DFT results

Cs2WO4 [Pnma] by r2SCAN+rVV10 -> modulus of elasticity in shear 10 GPa, Young's modulus 27 GPa
As7 S6 Sb1 [Pm] by r2SCAN+D4 -> modulus of elasticity in shear 5 GPa, Young's modulus 14 GPa
Co4GeSi7 [P-43m] by r²SCAN -> modulus of elasticity in shear 74 GPa, Young's modulus 197 GPa
La9 Ni38 [R$\bar{3}$m] by r²SCAN -> modulus of elasticity in shear 45 GPa, Young's modulus 121 GPa
Cs2 Se4 Zn3 [Ibam] by r2SCAN+rVV10 -> modulus of elasticity in shear 18 GPa, Young's modulus 44 GPa
Ti2Co9Al [P4/mmm] by r²SCAN -> modulus of elasticity in shear 70 GPa, Young's modulus 186 GPa
C8 Lu6 Nb3 [P$\bar{3}$1m] by r²SCAN -> modulus of elasticity in shear 129 GPa, Young's modulus 309 GPa
Al1 Ge3 Ni1 Pd3 [Pm] by r²SCAN -> modulus of elasticity in shear 58 GPa, Young's modulus 153 GPa
Bi1 Pt2 Sb1 [Pbcm] by r2SCAN+rVV10 -> modulus of elasticity in shear 34 GPa, Young's modulus 93 GPa
Nb2 O8 Rb1 Ta1 [P1] by r2SCAN+rVV10 -> modulus of elasticity in shear 69 GPa, Young's modulus 179 GPa
LiCu3SiTe4 [P-43m] by GGA-PBEsol -> modulus of elasticity in shear 24 GPa, Young's modulus 63 GPa
Zn3OH2(OH)2 [Imm2] by r²SCAN -> modulus of elasticity in shear 16 GPa, Young's modulus 42 GPa
F1 I2 La1 [I4/m] by r2SCAN+rVV10 -> modulus of elasticity in shear 7 GPa, Young's modulus 19 GPa
Ti2AuO [P63/mmc] by r²SCAN -> modulus of elasticity in shear 67 GPa, Young's modulus 178 GPa
Ba4 Cu5 Nd2 O14 Ta1 [Pmm2] by r²SCAN -> modulus of elasticity in shear 57 GPa, Young's modulus 145 GPa
C7 N1 Ti8 [P4$_3$32] by r²SCAN -> modulus of elasticity in shear 207 GPa, Young's modulus 494 GPa